Calculations on TaWS₂Se₂ (P3m1, No. 156) (+1.5% (0001) biaxial strain) with DFT (LDA) yield an atomic volume of 19.5 A^3/atom.
With HSE06@PBE, we obtain for a sheet of tin monoselenide (SnSe) (biaxially strained in plane by +1%) an electron affinity χ of 3.27 eV.
Calculations on Li₈VO₆ (R3̄, No. 148) (-1% (0001) biaxial strain) with SCAN yield a maximum local spin moment of 1.017 Bohr magnetons.
Calculations on CdZn3Te4 (P3m1) (-2.4% biaxial strain in the (0001) plane) with CHGNet 0.3.0 (machine-learned potential) yield a ΔE vs. the undeformed cell of 4.434 meV per atom and an average in-plane stress (tensile positive) of -1.026 GPa.
Calculations on NbMo₂ReS₈ (Imm2, No. 44) with GFN1-xTB (tight binding) yield a calculated band gap of 0.84 eV.
With HSE06@PBE, we obtain for Zn₂SnGeO₆ (C2/m, No. 12) a calculated band gap of 3.34 eV.
With DFT-r2SCAN, we obtain for palladium ditelluride (PdTe₂) (Pa3̄, No. 205) (remark: doubtful: differences from other cells or methods may come from unequal k-meshes, smearings or other settings) a Voigt–Reuss–Hill shear modulus of 24.62 GPa, an E_VRH of 66.63 GPa, an elastic modulus C11 of 106.0 GPa, an elastic modulus C12 of 60.45 GPa and an elastic modulus C44 of 25.92 GPa.
With DFT-r2SCAN, we obtain for iron oxyfluoride (FeOF) (Pmn2₁, No. 31) (-1.2% (001) biaxial strain) a d_max from O to its first coordination shell of 1.902 Å and a strain perpendicular to the (001) plane of 1.538 %.
Calculations on HfTaNb₄N₆ (Pm, No. 6) with DFT-PBEsol (remark: doubtful: it relaxed to a cell whose proportions differ from the given one's by over 8%) yield a heat of formation of -1.38 eV atom⁻¹.
Calculations on ordered NiGe₀.₅Si₀.₅ (Pmn2₁, No. 31) (+3% (001) biaxial strain) with DFT-PBEsol yield an electronic DOS in a window of about ±0.2 eV centered on the Fermi energy of 0.273 states/eV per atom and an average in-plane stress (tensile positive) of 6.352 GPa.
With PBE+D3(BJ), we obtain for Zr₅AsPTe₄ (R3m, No. 160) (+1% (0001) biaxial strain) an atomic volume of 23.3 A^3/atom.
Calculations on ordered GaTe₀.₂₅Se₀.₇₅ (P3m1, No. 156) (at 3 gigapascals) with PET-OMat-S+D3(BJ) (machine-learned potential) yield an atomic volume of 23.9 A^3/atom.